Simulation summary

PBE+D3(BJ) gives B4NPAs2 (space group Pmm2, No. 25) an atomic volume of 15 Å³ per atom.